Computed values

Compound  Case  Method  Remark  Result
clean amorphous InGaZnO4  surface Zn atom (bonded to 3 O, and to C and Zn of the adsorbate; 1.5 Å below the adsorbate-free surface's top heavy atom) beside intact adsorbed ZnMe2, at a coverage of 0.86/nm²  HSE06 ΔSCF on r²SCAN+rVV10 geometries  its lab check passed, but had no case like this; one small patch, and a learned potential made the glass; at best metastable, as a reacted form is lower  EB(Zn 2p3/2) − EB(substrate Zn 2p3/2) 0.31 eV
hydroxyl-terminated wurtzite ZnO(0001) with bridging OH at a surface density of 5.6 nm⁻²  surface Zn atom (bonded to 3 O, and to Cl of the adsorbate; 1.1 Å below the adsorbate-free surface's top heavy atom; one of 2 alike) beside the adsorbed product of the step O-H* + ZrCl4 → O-ZrCl3* + HCl, at a coverage of 0.92/nm²  r²SCAN ΔSCF on r²SCAN+rVV10 geometries  its lab check passed, but had no case like this; the slab has an unscreened polarization field; the slab's own field lowers the top's lines by roughly 0.2 eV against the substrate's; the product may have lower forms  EB(Zn 2p3/2) − EB(substrate Zn 2p3/2) 0.48 eV; Zn 2p3/2 core-level shift excluding final-state screening, relative to the same line of the substrate 0.25 eV